{"compound": "Cu(100) bearing 0.5 ML of fourfold-hollow Cl in a centred (2×2) arrangement", "system": "reaction Ru(tmm)(CO)3 → Ru(tmm)(CO)2* + CO* (and then CO leaves to the gas; Ru(tmm)(CO)3 = tricarbonyl(trimethylenemethane)ruthenium), surface cell area 1.01 nm²", "method": "rev-vdW-DF2//r2SCAN+rVV10", "remark": "not checked against measurements", "adsorbed-product state energy with respect to the isolated reactants (with annealing of the surface) [eV]": 0.84, "reaction energy including product desorption, relative to the separated reactants, with the surface annealed [eV]": 1.54, "desorption energy of the gaseous by-product [eV]": 0.70}
{"compound": "bare noncrystalline HfO₂", "system": "bis(ethylcyclopentadienyl)ruthenium adsorbed on a full inhibitor layer of aniline (bound by aniline → C6H6N* + H*; 1.7 per nm²), 1.19 nm² slab cell, gas phase at 10 Pa", "method": "transition-state theory on rev-vdW-DF2//r2SCAN+rVV10", "remark": "not checked against measurements; crowded by its periodic images; one patch of a glass that a learned potential made; with estimated vibrations", "log10(equilibrium coverage) of the molecularly adsorbed species at 250 °C, as a fraction of sites and with reactions neglected": -7.2}
{"compound": "O-precovered Mo(110) (θ = 0.5 ML, threefold hollows, 2×1 structure)", "system": "reaction HfCl4 → HfCl3* + Cl* at a full inhibitor layer of butanethiol (bound by BuSH → C4H9S* + ½ H2; 5.0 per nm²), less one molecule per cell,, 1.82 nm² slab cell, gas phase at 10 Pa", "method": "transition-state theory on optB88-vdW//r2SCAN+rVV10", "remark": "not checked against measurements; from a constrained structure, not a true saddle; the inhibitors move aside, over an unknown barrier; the reference layer relaxed to a lower form; the top may be a constrained point on the way into the layer; with estimated vibrations", "log10 of the surface reaction rate constant relative to the adsorbed state, k in s⁻¹, T = 250 °C": 10.8}
{"compound": "clean (100)-oriented TiN surface", "system": "reaction MoO2Cl2 → MoO2Cl* + Cl* at a full inhibitor layer of hexafluoroacetylacetone (enol) (bound by Hhfac → C5HO2F6* + ½ H2; 2.8 per nm²), less one molecule per cell,, surface cell area 1.78 nm²", "method": "optB88-vdW//r2SCAN+rVV10", "remark": "not checked against measurements; its electronic state is in doubt", "apparent activation energy relative to the separated reactants [eV]": -1.96, "ETS − EIS, with the adsorbed state as initial state (IS) [eV]": 0.61, "ΔETS = ETS(with inhibitor) − ETS(without inhibitor), best site on each surface [eV]": 1.52, "reaction energy to the adsorbed products, relative to the separated reactants [eV]": -2.12}
{"compound": "bare Ru(0001) surface", "system": "reaction [C6H5S]* + HfCp(NMe2)3 → NMe2* + [C6H5S]Hf(C5H5)(NMe2)2* (HfCp(NMe2)3 = (cyclopentadienyl)tris(dimethylamido)hafnium) at a full inhibitor layer of benzenethiol (bound by PhSH → C6H5S* + ½ H2; 1.9 per nm²), surface cell area 1.57 nm²", "method": "optB88-vdW//r2SCAN+rVV10", "remark": "not checked against measurements; an unconfirmed saddle", "apparent activation energy relative to the separated reactants [eV]": 1.21, "ETS − EIS, with the adsorbed state as initial state (IS) [eV]": 2.23}
{"compound": "bare W(110) surface", "system": "reaction Hf(NMe2)4 → Hf(NMe2)3* + NMe2* (Hf(NMe2)4 = tetrakis(dimethylamido)hafnium) at a full inhibitor layer of imidazole (bound by imidazole → C3H3N2* + ½ H2; 6.1 per nm²), 1.48 nm² slab cell, gas phase at 10 Pa", "method": "transition-state theory on rev-vdW-DF2//r2SCAN+rVV10", "remark": "not checked against measurements; from a constrained structure, not a true saddle; the final products' energy is unknown; with estimated vibrations", "log10 of the net rate per site in s⁻¹ at 150 °C, ignoring competing reactions": -68.7, "log10 of the net rate per site in s⁻¹ at 250 °C, ignoring competing reactions": -56.9, "log10 of the net rate per site in s⁻¹ at 350 °C, ignoring competing reactions": -48.9}
{"compound": "amorphous SiO₂ surface bearing 4.1 OH groups per nm²", "system": "reaction O-[C3H9Si]* + Al(iBu)3 → O-Al(iBu)2* + [C3H9Si]iBu (Al(iBu)3 = triisobutylaluminium) at a full inhibitor layer of (dimethylamino)trimethylsilane (bound by SiMe3(NMe2) + H* → SiC3H9* + C2H7N; 2.8 per nm²), 1.45 nm² slab cell, gas phase at 10 Pa", "method": "transition-state theory on ωB97M-V//r2SCAN+rVV10", "remark": "not checked against measurements; from a constrained structure, not a true saddle; one patch of a glass that a learned potential made; the slab has a lower form; with estimated vibrations", "log10 of the net rate per site in s⁻¹ at 150 °C, ignoring competing reactions": -19.6, "log10 of the net rate per site in s⁻¹ at 250 °C, ignoring competing reactions": -16.6, "log10 of the net rate per site in s⁻¹ at 350 °C, ignoring competing reactions": -14.5}
{"compound": "disordered RuO2 layer on Ru(0001), with 3.8 OH per nm² (a model of ruthenium's native oxide), carrying the product of O-H* + MoO2Br2 → O-MoO2Br* + HBr", "system": "reaction MoO2Br* + H2 → MoHO2* + HBr, 1.57 nm² slab cell, gas phase at 10 Pa", "method": "transition-state theory on rev-vdW-DF2//r2SCAN+rVV10", "remark": "not checked against measurements; its electronic state is in doubt; one patch of a glass that a learned potential made", "Arrhenius Ea of the reaction from the adsorbed state at 250 °C [eV]": 1.32, "log10 of the surface reaction rate constant relative to the adsorbed state, k in s⁻¹, T = 250 °C": -2.7, "log10 kr (reverse reaction, kr in s⁻¹) at 250 °C": 9.7, "Ea for desorption of the gaseous product (Arrhenius, 250 °C) [eV]": 0.26, "log10[k_des(product) (s⁻¹)] at 250 °C": 12.6, "log10 of the reactive sticking coefficient at 250 °C": -15.5}
{"compound": "amorphous Al2O3 with 7.2 F per nm²", "system": "bis(ethylcyclopentadienyl)ruthenium adsorbed on a full inhibitor layer of (dimethylamino)trimethylsilane (bound by SiMe3(NMe2) → SiMe3(NMe2)*; 0.9 per nm²), 1.11 nm² cell", "method": "HSE06-D3(BJ)//r2SCAN+rVV10", "remark": "not checked against measurements; crowded by its periodic images; one patch of a glass that a learned potential made; the slab has a lower form", "molecular adsorption energy (negative if bound) [eV]": -1.17}
{"compound": "Ru(0001) (clean) vs. a-HfO₂ (6.7 OH nm⁻²)", "system": "initial uptake of dimethylbis(methylcyclopentadienyl)hafnium with no inhibitor, gas-phase precursor at a pressure of 10 Pa", "method": "transition-state theory on r2SCAN+rVV10 (no better than guessing on published processes)", "remark": "this method missed its lab check on sticking probabilities; first steps on ideal surfaces, not a film's selectivity; one patch of a glass that a learned potential made; this approach missed its lab check on selectivity; uptake on HfO2 is rough; uptake on Ru(0001) may be too high", "log10(R_Ru(0001)/R_HfO₂) for uptake at 250 °C": 2.5, "log10(R_Ru(0001)/R_HfO₂) for uptake at 350 °C": 3.3}
{"compound": "a-Si₃N₄ slab terminated by NH₂ (4.3 nm⁻²) and NH (4.3 nm⁻²)", "system": "reaction N-H* + HfCl4 → N-HfCl3* + HCl at a full inhibitor layer of pinacolborane (bound by HBpin + H* → BC6H12O2* + H2; 1.7 per nm²), less one molecule per cell,, surface cell area 1.16 nm²", "method": "rev-vdW-DF2//r2SCAN+rVV10", "remark": "not checked against measurements; its edge-sharing tetrahedra may be unusually reactive; one patch of a glass that a learned potential made; the slab has a lower form", "apparent activation energy relative to the separated reactants [eV]": -0.97, "ETS − EIS, with the adsorbed state as initial state (IS) [eV]": 0.82, "ΔETS = ETS(with inhibitor) − ETS(without inhibitor), best site on each surface [eV]": 0.09, "reaction energy to the adsorbed products, relative to the separated reactants [eV]": -1.10, "overall energy change of reaction from isolated reactants to isolated products [eV]": -0.55}
{"compound": "hydroxylated hexagonal La2O3(0001), with 10.0 OH per nm²", "system": "reaction O-H* + MoF6 → O-MoF5* + HF (with that O pulled off the surface in the product's settled form), 1.20 nm² cell, gas at 10 Pa", "method": "transition-state theory on rev-vdW-DF2//r2SCAN+rVV10", "remark": "this method missed its lab check on sticking probabilities; a higher saddle may lie on the way; an unconfirmed saddle; an upper limit; includes a surface proton's move; the slab has a lower form; the surface has many forms, and lower ones may exist", "log10 of the net rate per site in s⁻¹ at 150 °C, ignoring competing reactions": -8.4, "log10 of the net rate per site in s⁻¹ at 250 °C, ignoring competing reactions": -4.5, "log10 of the net rate per site in s⁻¹ at 350 °C, ignoring competing reactions": -1.9, "log10 of the net rate per site in s⁻¹ at 450 °C, ignoring competing reactions": 0.0}